Task: estimate the r2SCAN result for monoclinic MnFe2CoB2 (manganese iron cobalt boride) (Cm) (+0.8% isotropic strain within the (001) plane).
Answer: net magnetic moment 1.53 μB/atom

Task: estimate the r2SCAN result for hexagonal Mn2SSe (P-6m2) (pressurized to 5 GPa) (remark: doubtful: the result may owe much to the strain of another method's geometry).
Answer: density of states within about 0.2 eV of the Fermi level 0.091 states/eV per atom and largest spin moment on one atom 3.749 μB

Task: estimate the PBE result for cubic CuPdNiGa intermetallic (F-43m) (pressurized to 5 GPa).
Answer: density of states within about 0.2 eV of the Fermi level 0.530 states/eV per atom and mean Fermi velocity 5.618 10⁵ m/s

Q: What does vdW-DF give for orthorhombic Ag3LiS2 (silver lithium sulfide) (Ibam)?
A: The volume is 23.7 Å³/atom.